Simulation summary

With revPBE, we obtain for the (110) surface of chalcopyrite CuInS2 [I-42d] (7.9 Å film) an E_vac − E_VBM of 4.99 eV. Experimentally, CuInS2 (I-42d) has an ionisation energy of 5.05 eV.
Calculations on tetragonal HfZrTiSiO₈ [I-4m2] with PBEsol (remark: doubtful: it includes the strain energy of another functional's geometry) yield a formation energy per atom of -3.20 eV per atom.
With PBE, we obtain for a neutral Al vacancy in zinc-blende AlAs [F-43m] (32-atom cell) (remark: doubtful: the moment doesn't fit the electron count, so bands are partly filled on this k-mesh) a net spin magnetic moment per cell of 1.887 Bohr magnetons and a maximum local spin moment of 0.135 Bohr magnetons.
Calculations on a neutral vacant oxygen site (VO) (4-fold site) in tetragonal Hf₃TiO₈ [I-42m] (cell size N_atoms = 24) with PBE yield a calculated largest energy gap near the Fermi level of 2.574 eV and a calculated occupied-unoccupied gap of 0.496 eV.
Calculations on tin incorporated on the indium sublattice (SnIn) in hexagonal InS [P6₃/mmc] (1 out of 16) with PBE+D3(BJ) (remark: doubtful: the moment doesn't fit the electron count, so bands are partly filled on this k-mesh) yield a net spin magnetic moment per cell of 0.717 Bohr magnetons and a maximum local spin moment of 0.086 Bohr magnetons.
Calculations on orthorhombic TiNb₇N₈ [Pmm2] with LDA (remark: doubtful: it includes the strain energy of another functional's geometry) yield a formation energy per atom of -1.62 eV per atom.
With PBEsol, we obtain for TaWMo2N4 [P3m1] a cell parameter a of 2.990 Å and a c-axis lattice parameter of 12.30 Å.
Calculations on indium incorporated on the silicon sublattice (InSi) in cubic Mo₃Si [Fm-3m] (1 out of 8) with PBE yield an energy of substitution of 2.11 eV.